DFT results

We ran r2SCAN0 on KEuGeS$_4$ in P2$_1$, no. 4 and found that its spin magnetic moment μ$_S$ on the europium atom is 6.11 μ_B.
When KEuPSe$_4$ in P2$_1$/m, no. 11 is calculated with PBE+D3, the spin magnetic moment μ$_S$ on the europium atom is 6.75 μ_B.
When EuPd$_2$Si$_2$ in I4/mmm, no. 139 is calculated with PBE+D3, the spin magnetic moment μ$_S$ on the europium atom is 6.61 μ_B.
When rock-salt EuSe in Fm-3m is calculated with DFT (r2SCAN), the spin magnetic moment μ$_S$ on the europium atom is 6.83 μ_B. Experimentally, it has an ordered moment of 6.96 μB (NaCl type, for Eu, extrapolated to 0 K).
When BaEu2ZnO5 in Pnma is calculated with r2SCAN+D4, the spin magnetic moment μ$_S$ on the europium atom is 5.98 μ_B.
We ran rVV10 on rock-salt europium(II) telluride and found that its spin magnetic moment μ$_S$ on the europium atom is 6.82 μ_B. In the lab, EuTe (Fm-3m) shows an ordered moment of 6.94 μB (NaCl type, for Eu, extrapolated to 0 K).
We ran RPBE on rock-salt europium(II) oxide and found that its spin magnetic moment μ$_S$ on the europium atom is 6.63 μ_B. When EuO (Fm-3m) is measured, the ordered moment is 6.9 μB (rock salt, for Eu).
When Eu$_3$Sb$_4$S$_9$ in Pnma, no. 62 is calculated with PBE+D3, the spin magnetic moment μ$_S$ on the europium atom is 6.70 μ_B.
We ran DFT-PBEsol on EuCdGeSe$_4$ in Ama2, no. 40 and found that its spin magnetic moment μ$_S$ on the europium atom is 6.75 μ_B.
When cubic ETO is calculated with vdW-DF3-opt2, the spin magnetic moment μ$_S$ on the europium atom is 6.61 μ_B.
When EuBiW2O9 in Pnma is calculated with r2SCAN+rVV10, the spin magnetic moment μ$_S$ on the europium atom is 5.92 μ_B.
When Eu$_3$In$_2$P$_4$ in Pnnm, no. 58 is calculated with vdW-DF3-opt2, the spin magnetic moment μ$_S$ on the europium atom is 6.71 μ_B.
When EuCd$_2$P$_2$ in P$\bar{3}$m1, no. 164 is calculated with AM05, the spin magnetic moment μ$_S$ on the europium atom is 6.72 μ_B.
We ran optB86b-vdW on europium(III) phosphate (EuPO$_4$) in P2$_1$/c, no. 14 and found that its spin magnetic moment μ$_S$ on the europium atom is 6.08 μ_B.
We ran r2SCAN0 on EuAuSb in P6$_3$/mmc, no. 194 and found that its spin magnetic moment μ$_S$ on the europium atom is 6.98 μ_B.
When europium(II,III) sulfide (Eu$_3$S$_4$) in I$\bar{4}$3d, no. 220 is calculated with vdW-DF-cx, the spin magnetic moment μ$_S$ on the europium atom is 6.42 μ_B.
When tetragonal europium vanadate in I4$_1$/amd, no. 141 is calculated with BEEF-vdW, the spin magnetic moment μ$_S$ on the europium atom is 6.15 μ_B.
When K$_2$EuSiSe$_5$ in P2$_1$/c, no. 14 is calculated with rVV10, the spin magnetic moment μ$_S$ on the europium atom is 6.71 μ_B.
We ran vdW-DF-cx on EuZnGeS$_4$ in Fddd, no. 70 and found that its spin magnetic moment μ$_S$ on the europium atom is 6.68 μ_B.
When Eu in Im-3m is calculated with optB88-vdW, the spin magnetic moment μ$_S$ on the europium atom is 7.04 μ_B. As measured, Eu (bcc, Im-3m) has an ordered moment of 5.9 μB (for Eu, neutron diffraction).
When europium oxysulfate (Eu$_2$O$_2$(SO$_4$)) in C2/c, no. 15 is calculated with DFT (r2SCAN), the spin magnetic moment μ$_S$ on the europium atom is 6.00 μ_B and the spin magnetic moment μ$_S$ on the oxygen atom is 0.17 μ_B.
We ran HSEsol on rock-salt europium(II) sulfide and found that its spin magnetic moment μ$_S$ on the europium atom is 6.87 μ_B.
We ran HSE06+D3 on EuIrGe$_3$ in I4mm, no. 107 and found that its spin magnetic moment μ$_S$ on the europium atom is 6.87 μ_B.
We ran DFT (r2SCAN) on europium(III) tungstate (Eu$_2$W$_3$O$_{12}$) in C2/c, no. 15 and found that its spin magnetic moment μ$_S$ on the europium atom is 5.96 μ_B.